Computed values

Calculations on dissociation of adsorbed SiH2I2 into adsorbed SiHI2 and adsorbed H on Ni-terminated δ-Ni2Si(100), axes ordered b < a < c, at a CO precoverage of 5.7 nm⁻² (1.05 nm² cell) with rev-vdW-DF2 (remark: this method missed its lab check on clean surfaces' barriers; the layer rearranges into a higher form than its reference, and a lower one may exist; it may split as it lands; no saddle was found on the path) yield an E_max(proposed path) − E(adsorbed reactant) of 0.00 eV.